Calculated properties

## Cr3B4 (100) surface (space group No. 71), 4.3 Å thick layer
r²SCAN results
remark: doubtful
work function: 4.83 eV
lab value: Cr3B4 (Immm): work function 3.1 eV (thermionic emission)

## BN, Se substituting for N (Se_N) in a sheet, sublattice concentration 1/16
PBE0@PBE results
theoretical width of the largest electronic gap close to EF: 3.355 eV
theoretical energy gap between occupied and unoccupied states: 1.901 eV
total spin magnetic moment of the cell: 1 μB
largest on-site spin moment: 0.046 μB

## FeB4 (space group Pnnm), (010) surface, 7.9 Å film
WC results
density of states within about 0.2 eV of the Fermi energy: 0.333 states/eV per atom
spin polarisation of the electronic states near the Fermi level: -15.59 %
largest on-site spin moment: 0.473 μB

## boron subarsenide (B6As), (0001) facet, 7.9 Å thick layer
GGA-PBE results
remark: doubtful: it includes the strain energy of another functional's geometry
surface formation energy: 2.54 J/m2